Computed values

Mn2CrAs4 in C2/m | r2SCAN + SOC | μ₀H_a: 0.16 T | magnetic hardness parameter κ: 0.32 | BH_max limit: 79 kJ/m³
Pt2Pd2Ni in R-3m | r2SCAN + SOC | μ₀H_a: 17 T